Computed values

* a-InGaZnO4 model prepared by cooling at 3 K/ps, In atom (bonded to 6 O; 3.91 Å from the defect) at an O vacancy holding one H (charge -1; as H on metal; the missing O was bonded to 2 In and 1 Ga; nearest metals Ga at 1.7 Å, In at 1.8 Å, In at 2.2 Å, Ga at 3.3 Å and Zn at 3.5 Å): DFT (r2SCAN) (remark: such values missed their lab check, which had only other elements; a learned potential made the glass; it may ionize in a larger cell; metals trap two of the electrons, and in HSE06 such forms are almost never as stable as charge +1) nuclear quadrupole interaction constant C_Q(¹¹⁵In) 101 MHz, EFG asymmetry parameter η 0.45